Computed values

the reaction (CH3)2NNH2* → N(CH3)2* + NH2* on Ru(0001) precovered with 2.9 PF3 per nm², 1.02 nm² cell
functional: harmonic transition-state theory on rev-vdW-DF2
remark: this method missed its lab check on clean surfaces' barriers; may be too fast, as any rise to the separated fragments isn't counted
log₁₀ of the forward rate constant k_f (s⁻¹) at 200 °C: 9.2
log₁₀ of the forward rate constant k_f (s⁻¹) at 300 °C: 9.9
log₁₀ of the forward rate constant k_f (s⁻¹) at 400 °C: 10.4